DFT results

ωB97X-D3(BJ) run on reactant complex (RC) for HfF4 + (CH3)2NNH2 → Hf(CH3N(CH3)NH)F3 + HF (protolysis, gas phase), singlet finished: S − S(separated reactants) at 298 K and 1 bar = -168.3 J/(mol K), net charge of the first reactant fragment from Hirshfeld population analysis = -0.42 e
ωB97X-D3(BJ) run on intermediate in the gas-phase formation of AlBrF2 and BBr2F from AlF3 and BBr3 via ligand exchange, singlet, with both the old and the new bonds finished: S − S(separated reactants) at 298 K and 1 bar = -154.7 J/(mol K), net charge of the first reactant fragment from Hirshfeld population analysis = -0.03 e
ωB97X-D3(BJ) run on intermediate of the gas-phase addition Mo((CH3)3CN)2Cl2 + BH3 → MoH(BH2NC(CH3)3)((CH3)3CN)Cl2, singlet, with both the old and the new bonds finished: S − S(separated reactants) at 298 K and 1 bar = -168.0 J/(mol K), bond length d_Mo–B of the additional bond between the two reacting species = 2.50 angstrom, MBO(Mo–B) for the additional bond between reactants 1 and 2 = 0.16, net charge of the first reactant fragment from Hirshfeld population analysis = 0.31 e
ωB97X-D3(BJ) run on the product complex of the gas-phase abstraction TaCl5 + GeH3 → TaCl4 + GeH3Cl, doublet finished: S − S(separated reactants) at 298 K and 1 bar = -127.7 J/(mol K), net charge of the first reactant fragment from Hirshfeld population analysis = -0.25 e, summed atomic spin populations Σρ_spin of the reactant 1 fragment = 0.99
ωB97X-D3(BJ) run on gas-phase Rh(CH2CHCH2)3 + Si2Cl6 silylation product complex before separation into Rh(CH2CHCH2)2(SiCl3) and SiCl3CH2CHCH2, singlet finished: S − S(separated reactants) at 298 K and 1 bar = -196.9 J/(mol K), net charge of the first reactant fragment from Hirshfeld population analysis = 0.21 e
ωB97X-D3(BJ) run on entrance-channel complex of the gas-phase ScBr3 + SiHCl3 → Sc(SiCl3)Br2 + HBr silylation, singlet finished: S − S(separated reactants) at 298 K and 1 bar = -156.3 J/(mol K), bond length d_Sc–Cl of the additional bond between the two reacting species = 2.59 angstrom, MBO(Sc–Cl) for the additional bond between reactants 1 and 2 = 0.39, net charge of the first reactant fragment from Hirshfeld population analysis = -0.29 e
ωB97X-D3(BJ) run on reactant complex of the gas-phase oxidative addition Cu(acac) + SiH2Cl2 → CuH(SiHCl2)(acac), singlet; acac: acetylacetonate finished: S − S(separated reactants) at 298 K and 1 bar = -170.5 J/(mol K), bond length d_Cu–Cl of the additional bond between the two reacting species = 2.23 angstrom, MBO(Cu–Cl) for the additional bond between reactants 1 and 2 = 0.54, bond length d_O–Si of the additional bond between the two reacting species = 1.95 angstrom, MBO(O–Si) for the additional bond between reactants 1 and 2 = 0.49, net charge of the first reactant fragment from Hirshfeld population analysis = 0.18 e
ωB97X-D3(BJ) run on reactant complex of the gas-phase protolysis Sc(Me-amd)3 + CH3OH → Sc(Me-amd)2(CH3O) + HMe-amd, singlet; HMe-amd: N,N'-dimethylacetamidine, Me-amd: N,N'-dimethylacetamidinate finished: S − S(separated reactants) at 298 K and 1 bar = -178.2 J/(mol K), net charge of the first reactant fragment from Hirshfeld population analysis = -0.09 e